{"formula": "interstitial C at the asymmetric 61.9° grain boundary (1 -5 5)/(-7 -1 1) (Σ17) in bcc Mo", "case": "site ranked 27 of 64 from the most stable by a learned potential, 0.71 solute atoms per nm²", "xc": "LAK + Landauer transport", "remark": "the same calculation in r2SCAN missed its lab check on pure metals' clean boundaries", "ΔRA relative to the clean boundary [fΩ m²]": -0.023, "specific resistance (resistance × area) [fΩ m²]": 1.00, "1 − T̄ for electrons incident from the (1 -5 5) grain (T̄ = mean transmission probability) [%]": 52.5, "1 − T̄ for electrons incident from the (-7 -1 1) grain (T̄ = mean transmission probability) [%]": 55.2, "areal Landauer conductance [×10¹⁵ S/m²]": 0.5373}